Mo atom at an interstitial site inside a suspended 2H-MoS2 monolayer; r²SCAN+rVV10 (remark: the same atoms are lower as another defect; not checked against measurements); formation energy when neutral (from bcc Mo): 4.31 eV; formation energy when neutral (Mo-rich): 4.31 eV; formation energy when neutral (S-rich): 7.09 eV
Ti on W's site beside a vacancy of Se in free-standing monolayer 2H-WSe2; rev-vdW-DF2 (remark: a lower bound, as the guest's own compounds aren't counted; not checked against measurements); formation energy when neutral (W-rich, with Ti from hcp Ti): 1.18 eV; formation energy when neutral (Se-rich, with Ti from hcp Ti): 0.44 eV
a vacancy of N beside a vacancy of N in free-standing monolayer h-BN; rev-vdW-DF2 (remark: depends on the cell's size; not checked against measurements); formation energy when neutral (from N2 gas): 12.01 eV; formation energy when neutral (B-rich): 6.91 eV; formation energy when neutral (N-rich): 12.01 eV
substitutional F on the S site in freestanding 1T-PtS2 monolayer; r²SCAN+rVV10 (remark: not checked against measurements); formation energy when neutral (from F2 gas and α-S): -0.80 eV
Mo on W's site beside an adatom of H in free-standing monolayer 2H-WS2; r²SCAN+rVV10 (remark: not checked against measurements); formation energy when neutral (from bcc Mo, H2 gas and bcc W): 1.41 eV
free-standing InSe monolayer with Pb at the In site; rev-vdW-DF2 (remark: not checked against measurements); formation energy when neutral (from fcc Pb and solid In): 1.19 eV
substitutional Se on the Sn site in a freestanding puckered SnSe monolayer; rev-vdW-DF2 (remark: the same atoms are lower as another defect; not checked against measurements); formation energy when neutral (from solid Se and α-Sn): 1.85 eV; formation energy when neutral (Sn-rich): 2.54 eV; formation energy when neutral (Se-rich): 1.17 eV
an adatom of K on free-standing monolayer GaS; HSE06 (remark: not checked against measurements); formation energy when neutral (from bcc K): -0.19 eV
Mn on Zr's site in free-standing monolayer 1T-ZrS2; rev-vdW-DF2 (remark: not checked against measurements); formation energy when neutral (from α-Mn and hcp Zr): 3.74 eV
Bi on Se's site in free-standing monolayer 2H-MoSe2; rev-vdW-DF2 (remark: a lower bound, as the guest's own compounds aren't counted; not checked against measurements); formation energy when neutral (Mo-rich, with Bi from solid Bi): 1.24 eV; formation energy when neutral (Se-rich, with Bi from solid Bi): 2.17 eV
free-standing 2H-MoTe2 monolayer with an adsorbed Cr atom; r²SCAN+rVV10 (remark: the same atoms are lower as another defect; not checked against measurements); formation energy when neutral (from bcc Cr): 2.62 eV
substitutional Bi on the Sn site in freestanding 1T-SnS2 monolayer; r²SCAN+rVV10 (remark: not checked against measurements); formation energy when neutral (from solid Bi and α-Sn): 1.57 eV
Au on Pt's site beside a vacancy of Se in free-standing monolayer 1T-PtSe2; r²SCAN+rVV10 (remark: depends on the cell's size; a lower bound, as the guest's own compounds aren't counted; not checked against measurements); formation energy when neutral (Pt-rich, with Au from fcc Au): 2.61 eV; formation energy when neutral (Se-rich, with Au from fcc Au): 2.07 eV
bismuth vacancy in free-standing single-layer BiOCl; rev-vdW-DF2 (remark: the same atoms are lower as another defect; its spin or shape changed in this method; not checked against measurements); formation energy when neutral (from solid Bi): 6.81 eV